Computed values

With HISS, we obtain for interstitial H near the interface of SiO2 on the polar faces of 4H-SiC (model 3) (4.7 Å into the 4H-SiC from interface 2, the C face, (000-1), of 4H-SiC against SiO2, bonded to 1 C at charge +1, bonded to 3 Si at charge -1) (remark: one site in one model; the same calculation in HSE06 missed its lab check) a transition level above valence band of 4H-SiC (+1/-1) of 2.17 eV.